Q: What does DFT-PBE give for GaNbSc [P4/nmm, no. 129]?
A: The net spin moment is 0.00 μ_B/atom.

Task: estimate the DFT-PBE result for Mn<sub>3</sub>Cs<sub>2</sub>S<sub>4</sub> [Ibam, no. 72].
Answer: net spin moment 0.00 μ_B/atom

Q: What does DFT-r2SCAN give for Na3PO4 [P-421c]?
A: The net spin moment is 0.00 μ_B/atom.

Task: estimate the DFT-r2SCAN result for NiZr<sub>2</sub>P [P2<sub>1</sub>/m, no. 11].
Answer: net spin moment 0.00 μ_B/atom

Task: estimate the DFT-PBE result for rosiaite-type lead metaantimonate.
Answer: net spin moment 0.00 μ_B/atom

Task: estimate the DFT-r2SCAN result for ZrNiF<sub>6</sub> [R-3, no. 148].
Answer: net spin moment 0.00 μ_B/atom

Q: What does DFT-PBEsol give for Ru<sub>3</sub>CaB<sub>2</sub> [P6/mmm, no. 191]?
A: The net spin moment is 0.00 μ_B/atom.

Q: What does DFT-r2SCAN give for Nd(OH)3·H2O [P21/m] (remark: 4f moments left out)?
A: The net spin moment is 0.00 μ_B/atom.